Simulation summary

compound & symmetry & functional & energy width ΔE of the hyperbolic window [eV] & average interband ε₂ between 800 and 2500 nm \\
\hline
tetragonal La$_2$Zn$_3$Al$_5$ & P$\bar{4}$m2, No. 115 & r2SCAN meta-GGA & 0.00 & 53 \\